Crystal, Symmetry, Theory, Result, measured
orthorhombic ordered W0.75Mo0.25, Cmcm, r2SCAN, absorption cross section per unit volume of a small sphere in water from 400 to 700 nm 10 μm²/μm³; absorption cross section per unit volume of a small sphere in water from 700 to 1350 nm 5.2 μm²/μm³, -
triclinic Bi4(BO3)4(O2), P-1, r2SCAN, calculated min. direct gap 1.66 eV; calculated SOC-corrected band gap 1.62 eV, -
tetragonal Sc2VInC, P4/mmm, r2SCAN, shortest V–C distance 2.04 angstrom; shortest Sc–C distance 2.29 angstrom; shortest Sc–In distance 3.06 angstrom, -
monoclinic Hg5I2, C2/m, r2SCAN+rVV10, calculated band gap Eg 0.7 eV, -
SmOF, R-3m, r2SCAN, single-crystal elastic constant C11 233 GPa; single-crystal elastic constant C12 103 GPa; single-crystal elastic constant C13 96.6 GPa; single-crystal elastic constant C33 213 GPa; single-crystal elastic constant C44 73.4 GPa; single-crystal elastic constant C14 16.3 GPa, -
tetragonal YRhBi2, P4/nmm, r2SCAN+rVV10, mean Y Bader volume 16.4 Å^3; mean Rh Bader volume 20.6 Å^3; mean Bi Bader volume 30.2 Å^3, -
hexagonal RuIr, P-6m2, r2SCAN, color coordinate L* 87; CIELAB red-green coordinate a* -2; b* (CIELAB color) 0.00; chroma (C*ab) 2, -
tetragonal Pd2Si, P4/nmm, HSE06, calculated band gap Eg 0.0 eV, "Pd2Si (P-62m): band gap 0 eV (a metal, no gap)"
rhombohedral ordered Mg0.5Cd0.5Te0.5Se0.5, R3m, r2SCAN + spin-orbit coupling, r²SCAN energy gap with spin-orbit interaction 1.30 eV, -
trigonal BiZnInF6, P312, r2SCAN, bulk modulus K 29 GPa, -
BaRh2InGa, P4/nmm, r2SCAN, number of electrons in occupied 5p states per Ba atom 5.9; occupied Ba 5p band center relative to the Fermi level -13.14 eV; number of electrons in occupied 4d states per Rh atom 8.6; occupied Rh 4d band center relative to the Fermi level -1.97 eV; number of electrons in occupied 5s states per In atom 1.2; occupied In 5s band center relative to the Fermi level -5.78 eV, -
cubic Cs2MgFe(CN)6, Fm-3m, r2SCAN, heat of formation -0.4 eV/atom, -